Task: estimate the r²SCAN+rVV10 result for the band of the O-H stretch of hydrogen-bonded OH bonded to Si (the highest in wavenumber of 3 such; 3 modes per cell) at the reacting site after the step O-H* + HfCl4 → O-HfCl3* + HCl on OH-terminated 4H-SiC(0001) (one OH per surface Si atom) (1.0 nm² cell) (remark: an idealized termination; the product may have lower forms).
Answer: harmonic wave number of the lowest-energy mode in the band 3648 1/cm, ω_harm (highest mode of the band) 3696 1/cm, harmonic vibrational frequency for an electric field normal to the surface 3677 1/cm and harmonic wavenumber ν̃ probed by an in-plane electric field 3672 1/cm

Task: estimate the r²SCAN+rVV10 result for the band of the antisymmetric deformation of CH3 bonded to C (12 modes per cell) at the reacting site after the step O-H* + Hf(OiPr)4 → O-Hf(OiPr)3* + iPrOH on low-cristobalite SiO2(101) (single-silanol coverage: 4.9 nm⁻²) (1.6 nm² cell) (remark: such values missed their lab check in r2SCAN+rVV10; the product may have lower forms).
Answer: harmonic wave number of the lowest-energy mode in the band 1462 1/cm and ω_harm (highest mode of the band) 1496 1/cm

Q: What does r²SCAN+rVV10 give for the band of the C-H stretch of CH bonded to two C and Pt (2 modes per cell) at the reacting site after the step Pt(MeCp)Me3 → C9H15Pt* + H* (Pt(MeCp)Me3 dissociates at a C-H bond of the ring's methyl) on bare Ir(111) (1.0 nm² cell) (remark: such values missed their lab check in r2SCAN+rVV10; the product may have lower forms)?
A: The harmonic wave number of the lowest-energy mode in the band is 3201 1/cm and the ω_harm (highest mode of the band) is 3214 1/cm.

Task: estimate the r²SCAN+rVV10 result for the band of the bend of OH bonded to two Al (mixed with the rock of CH3 bonded to Si; the 3rd highest in wavenumber of 3 such; 5 modes per cell) at the reacting site before the step O-SiMe3* + Al2Me6 → O-Al2Me5* + SiMe4 (earlier: SiMe3(NMe2) binds at O-H and loses NMe2 as HNMe2) on hydroxylated α-Al2O3(0001) with a bridging OH density of 15.3 nm⁻² (1.4 nm² cell) (remark: such values missed their lab check in r2SCAN+rVV10).
Answer: harmonic wave number of the lowest-energy mode in the band 807 1/cm, ω_harm (highest mode of the band) 860 1/cm, harmonic vibrational frequency for an electric field normal to the surface 853 1/cm and harmonic wavenumber ν̃ probed by an in-plane electric field 826 1/cm

Task: estimate the r²SCAN+rVV10 result for the band of the Ga-N stretch of NH2 bonded to Ga (mixed with the torsion of NH2 bonded to Ga; 11 modes per cell) on NH2/NH3-terminated GaN(0001) (3:1 ratio, all surface Ga atoms capped) (1.0 nm² cell) (remark: the slab has an unscreened polarization field).
Answer: harmonic wave number of the lowest-energy mode in the band 525 1/cm, ω_harm (highest mode of the band) 587 1/cm, harmonic vibrational frequency for an electric field normal to the surface 587 1/cm and harmonic wavenumber ν̃ probed by an in-plane electric field 535 1/cm

Task: estimate the r²SCAN+rVV10 result for the band of the antisymmetric N-C stretch of CH3 bonded to N (2 modes per cell) at the reacting site after the step N-H* + SiMe2(NMe2)2 → N-SiMe(NMe2)2* + CH4 on (0001) surface of β-Si3N4 bearing 6.0 NH2 and 6.0 NH per square nanometer (1.5 nm² cell) (remark: such values missed their lab check in r2SCAN+rVV10; the product may have lower forms).
Answer: harmonic wave number of the lowest-energy mode in the band 1189 1/cm, ω_harm (highest mode of the band) 1204 1/cm, harmonic vibrational frequency for an electric field normal to the surface 1195 1/cm and harmonic wavenumber ν̃ probed by an in-plane electric field 1190 1/cm

Task: estimate the r²SCAN+rVV10 result for the band of the bend of CH bonded to three C (mixed with the motion of the slab's own bonds; 10 modes per cell) at the reacting site before the step C-H* + Hf(NMe2)4 → C-Hf(NMe2)3* + HNMe2 on H-terminated diamond(111) (one H per surface C atom) (0.9 nm² cell).
Answer: harmonic wave number of the lowest-energy mode in the band 1244 1/cm and ω_harm (highest mode of the band) 1292 1/cm

Q: What does r²SCAN+rVV10 give for the band of the antisymmetric Al-N stretch of NH bonded to three Al (2 modes per cell) at the reacting site before the step O-H* + MoO2Cl2 → O-MoO2Cl* + HCl on OH/H-terminated AlN(10-10) (one OH on each surface Al, one H on each surface N) (0.9 nm² cell) (remark: less sure, as it couples to atoms that were held)?
A: The harmonic wave number of the lowest-energy mode in the band is 647 1/cm and the ω_harm (highest mode of the band) is 664 1/cm.